DFT results

crystal & method & theoretical energy band gap [eV] & measured \\
\hline
cuprite (Cu2O) & HSE06 hybrid DFT & 1.99 & band gap = 2.2 eV (direct) \\